CrMnAs2 (space group Pnnm) by r2SCAN meta-GGA → magnetisation μ0M 1.14 T, spin polarization at the Fermi level 11 %
La2Ir3AuAs4 (space group P-4m2) by r2SCAN meta-GGA → magnetisation μ0M 0.011 T, spin polarization at the Fermi level -14 %
Nb2Fe3Co (space group R-3m) by r2SCAN meta-GGA → magnetisation μ0M 1.34 T, spin polarization at the Fermi level 19 %
V2Fe3Ni3 (space group Pmmm) by r2SCAN meta-GGA → magnetisation μ0M 0.47 T, spin polarization at the Fermi level -90 %